Simulation summary

formula	case	theory	result
bixbyite dysprosium sesquioxide	Re$_{\mathrm{Dy}}$, 8a site, CN = 6 (O), d$_{avg}$ = 2.28 Å	DFT-HSE06	distance from the Re atom to its nearest neighbour, O (charge +4) 1.88 Å; displacement of the Re atom from the lattice site (charge +4) 0.00 Å; distance from the Re atom to its nearest neighbour, O (charge +3) 1.93 Å; displacement of the Re atom from the lattice site (charge +3) 0.00 Å; distance from the Re atom to its nearest neighbour, O (charge +2) 1.97 Å; displacement of the Re atom from the lattice site (charge +2) 0.00 Å
zircon (ZrSiO$_4$)	Re$_{\mathrm{Zr}}$	DD-RSH-CAM	distance from the Re atom to its nearest neighbour, O (charge 0) 2.01 Å; displacement of the Re atom from the lattice site (charge 0) 0.36 Å; distance from the Re atom to its nearest neighbour, O (charge -1) 2.06 Å; displacement of the Re atom from the lattice site (charge -1) 0.40 Å; distance from the Re atom to its nearest neighbour, O (charge -2) 2.11 Å; displacement of the Re atom from the lattice site (charge -2) 0.61 Å